With PBEsol, we obtain for the (100) surface of Co2Al3 (C2/m) (7.4 Å film) (remark: doubtful: the cells may differ in a second way, such as a distortion that only some of them made, so their differences needn't come from the stated change) an avg. NN distance r<sub>NN</sub> of 2.390 Å, a film thickness measured between the outermost atomic centers of 5.524 Å and a shortest interatomic distance of 2.356 Å.